HfSiZrTiO8 (Pmm2) by vdW-DF-cx (remark: doubtful: the cell and its end members may not have kept one structure) => excess enthalpy over a mechanical mixture of Pmm2 Hf2ZrTiO8 and Pmm2 Si2ZrTiO8 44.26 meV per atom